Calculated properties

HfCr$_3$C$_2$N$_2$ (C2/m) was studied in HISS, where its theoretical band gap equals 0.00 eV.